Simulation summary

Compound	Method	Reactant Si-H distance to the leaving group [Å]	sum of Wiberg-Mayer bond orders to the leaving ligand	Compliance-based force constant of the bond that breaks [N/m]	net Bader charge on the leaving group in the reactant [e]	Electronic bond dissociation energy without fragment relaxation [kJ mol⁻¹]
the gas-phase reaction SiHCl3 → SiCl3 + H	PBE0-D3(BJ)	1.468	0.87	304	-0.64	381
gas-phase reaction SiH3 → SiH2 + H	PBE0-D3(BJ)	1.485	0.98	282	-0.67	339